DFT results

amorphous GaZnO_x (Ga/Zn = 1/5), Zn atom (bonded to 4 O; 3.39 Å from the defect) at an O vacancy (charge 0; the missing O was bonded to 2 Ga and 1 Zn; nearest metals Ga at 1.5 Å, Ga at 1.5 Å, Zn at 2.1 Å, Zn at 3.0 Å and Zn at 3.4 Å)
functional: HSE06 on r2SCAN geometries
remark: such values missed their lab check; a learned potential made the glass; the sign means little, as η is near 1
⁶⁷Zn quadrupolar coupling constant C_Q: 18.3 MHz

bare rutile TiO2(110), ordered monolayer of the phosphonic acid C11H25O3P (R-PO(OH)2 → RPO3H* + H*, R = undecyl, H* on a surface anion)
functional: r2SCAN+rVV10 on rev-vdW-DF2 geometries
remark: not checked against measurements; sensitive to the slab's thickness; a small difference, which magnifies errors; at one density or more, protons moved, so the layer isn't quite the equation's product
differential reaction energy per molecule from 2.61 to 3.49 molecules/nm² (negative = favorable): -2.8 eV